Compound & Space group & Theory & Density of electronic states g(E) within roughly 0.2 eV on either side of the Fermi level [states/eV per atom] & Spin polarization P close to the Fermi level [%] & Maximum atom-resolved spin moment [μB] \\
\hline
BrCl4Cs2IIr & I4mm & DFT-r2SCAN & 0.632 & -92.13 & 0.580 \\